- breaking of the Si-O bond in a cluster model of SiO2, Si(OH)3-OSi(OH)3, on reaction with HF in the aqueous phase, 6 further explicit waters, etchant at 1 mol/L, associative path: ωB97M-V/C-PCM//B3LYP-D4 (remark: this method missed its lab check) Gibbs energy of the product complex relative to the separated reactants (25 °C) -1.8 kJ/mol
- breaking of the silicon–silicon bond in SiH(SiH3)(OH)-SiH3 (a molecular model of silicon) by the F⁻ anion with the NH4⁺ cation in water, 3 further explicit waters, etchant at 1 mol/L, its parts already together, associative path: LC-ωPBE-D3(BJ)/SMD//B3LYP-D4 (remark: this method missed its lab check) Gibbs energy of the product complex relative to the separated reactants (25 °C) -59.8 kJ/mol
- the aqueous cleavage of the Si-O bond of Si(OH)2F-OSi(OH)3 (a cluster model of SiO2) by H3PO4, no further explicit waters, etchant at 1 mol/L, associative path: LC-ωPBE-D3(BJ)/SMD//B3LYP-D4 (remark: this method missed its lab check) Gibbs energy of the product complex relative to the separated reactants (25 °C) 17.1 kJ/mol
- cleavage of Si(C(CH3)3)(OH)2-OSiH3 at its Si-O bond by HF accompanied by H3O⁺ in water, as a cluster model for a low-k film or a silane monolayer, 3 further explicit waters, etchant at 1 mol/L, its parts already together, associative path: LC-ωPBE-D3(BJ)/SMD//B3LYP-D4 (remark: this method missed its lab check) Gibbs energy of the product complex relative to the separated reactants (25 °C) 16.8 kJ/mol
- O-O-bond-conserving cleavage of the Si-N bond of SiH(OH)2-NHSiH3 by anionic HO2⁻ in water (cluster model of silicon nitride), 3 further explicit waters, etchant at 1 mol/L, associative path: PBE0-D3(BJ)/SMD//B3LYP-D4 (remark: this method missed its lab check) Gibbs energy of the product complex relative to the separated reactants (25 °C) -29.2 kJ/mol
- Si-O bond cleavage in the borosilicate glass cluster model Si(OH)3-OB(OH)2 by HF together with H3PO4 in aqueous solution, 3 further explicit waters, etchant at 1 mol/L, its parts already together, associative path: PBE0-D3(BJ)/SMD//B3LYP-D4 (remark: this method missed its lab check) Gibbs energy of the product complex relative to the separated reactants (25 °C) -9.0 kJ/mol
- Ge-Ge bond scission of the native-oxide-covered Ge model cluster Ge(OGeH3)2(GeH3)-GeH3 by OH⁻ in water, 3 further explicit waters, etchant at 1 mol/L, associative path: r2SCAN-D4/SMD//B3LYP-D4 (remark: this method missed its lab check) Gibbs energy of the product complex relative to the separated reactants (25 °C) -2.1 kJ/mol
- aqueous YF2(H2O)-OY(OH)2(H2O) + HF2⁻ reaction (Y–O cleavage, Y2O3 cluster model), 3 further explicit waters, etchant at 1 mol/L, a path on which the metal first binds the new group: r2SCAN-D4/SMD//B3LYP-D4 (remark: this method missed its lab check; includes the metal's uptake of water; the metal may hold too few waters; forms with a further bridge, which can be much lower, were left out) Gibbs energy of the product complex relative to the separated reactants (25 °C) -115.4 kJ/mol
- Si-N cleavage by F⁻(aq) + NH4⁺(aq) in Si(NHSiH3)(NH2)2-NHSiH3 (SiN cluster model), 3 further explicit waters, etchant at 1 mol/L, its parts already together, associative path: LC-ωPBE-D3(BJ)/SMD//B3LYP-D4 (remark: this method missed its lab check) Gibbs energy of the product complex relative to the separated reactants (25 °C) -36.6 kJ/mol
- the aqueous cleavage of the Zr-O bond of Zr(OH)3-OZr(OH)3 (a cluster model of ZrO2) by H3PO4, 3 further explicit waters, etchant at 1 mol/L, a path on which the metal first binds the new group: ωB97M-V/C-PCM//B3LYP-D4 (remark: this method missed its lab check; includes the metal's uptake of water; the metal may hold too few waters; forms with a further bridge, which can be much lower, were left out) Gibbs energy of the product complex relative to the separated reactants (25 °C) -148.3 kJ/mol
- hydrolysis of the Ga–As bond in the GaAs cluster model Ga(OH)2(H2O)-AsH2 by H2O in aqueous solution, 3 further explicit waters, in pure water, hydrolysis: PBE0-D3(BJ)/SMD//B3LYP-D4 (remark: this method missed its lab check; includes the metal's uptake of water; the metal may hold too few waters) Gibbs energy of the product complex relative to the separated reactants (25 °C) 6.3 kJ/mol
- the aqueous cleavage of the Sn-O bond of Sn(OH)3-OZn(OH)(H2O)2 (a cluster model of an oxide of In, Ga, Zn or Sn, such as IGZO or ITO) by H2O2 (keeping its O-O bond), 3 further explicit waters, etchant at 1 mol/L, a path on which the metal first binds the new group: PBE0-D3(BJ)/SMD//B3LYP-D4 (remark: this method missed its lab check; includes the metal's uptake of water; the metal may hold too few waters; forms with a further bridge, which can be much lower, were left out) Gibbs energy of the product complex relative to the separated reactants (25 °C) -63.4 kJ/mol
- H3PO4-assisted hydrolysis of the Si–O bond in the SiO2 cluster model SiF3-OSi(OH)F2 in aqueous solution, 3 further explicit waters, etchant at 1 mol/L, associative path: ωB97M-V/C-PCM//B3LYP-D4 (remark: this method missed its lab check) Gibbs energy of the product complex relative to the separated reactants (25 °C) 22.3 kJ/mol